According to DFT (PBEsol), C interstitial in a TiN(001)/amorphous HfO2/TiN(001) stack containing 5.2 additional O per nm² (8.6×10¹³ cm⁻² in the outer plane of the electrode at interface 1) (remark: one site in one model; includes another atom's leaving its site; includes a wider rearrangement of the stack; only its sign was checked against measurements) has a Δφbn (positive if EWF rises) of -0.04 eV.